First-principles data

Within r2SCAN ΔSCF on r2SCAN+rVV10 geometries, a surface Zn atom (bonded to 3 O, and to C of the adsorbate; 1.0 Å below the adsorbate-free surface's top heavy atom) beside reacted AlMe3 (split into C2H6Al (on O) and CH3 (on Zn)) on (0001) face of wurtzite-structure ZnO after hydroxylation, carrying 5.6 OH bridges per nm² (coverage 0.92 per nm²) (remark: its lab check passed, but had no case like this; the slab has an unscreened polarization field; the slab's own field lowers the top's lines by roughly 0.2 eV against the substrate's; its calibration, in a metal, may not carry over; other products may be lower) is found to have a Zn 2p3/2 BE (vs. E_vac of the adsorbate-free surface, one-point calibration to experiment) of 1023.76 eV.

Within r2SCAN ΔSCF on r2SCAN+rVV10 geometries, a Zn atom (in C2H5Zn; bonded to C, and to Ge of the surface) of the adsorbed product of the step Ge-H* + ZnEt2 → Ge-ZnEt* + C2H6 on Ge(100)-(2×1), with one H on each dimer atom (coverage 0.78 per nm²) (remark: its lab check passed, but had no case like this; its calibration, in a metal, may not carry over; the product may have lower forms) is found to have a Zn 2p3/2 BE (vs. E_vac of the adsorbate-free surface, one-point calibration to experiment) of 1027.06 eV.